Calculated properties

Compound & Case & Functional & Remark & Initial-state ΔBE(Ga 1s) vs. the Ga mean in the defect-free film [eV] & Initial-state contribution to the Ga 1s binding energy shift, referenced to the same atom with no defect present [eV] \\
\hline
amorphous In-Ga-O with In:Ga = 2:1 & Ga atom (bonded to 4 O; 2.38 Å from the defect) at an O vacancy holding two H (charge +2; as one H on metal and a hydroxyl; the missing O was bonded to 4 In; nearest metals In at 2.1 Å, In at 2.2 Å, In at 2.5 Å, In at 2.6 Å and Ga at 3.6 Å) & r²SCAN & not checked against measurements; a learned potential made the glass; without the cell's charged background, about 0.2 eV higher per unit of positive charge; with the core hole its sign may differ & 0.17 & 0.49 \\